Simulation summary

Formula & Symmetry & Theory & net magnetic moment μ [Bohr magnetons per atom] \\
\hline
La$_{3}$Mn$_{2}$Sn$_{7}$ & P2/m & PBE & 0.00 \\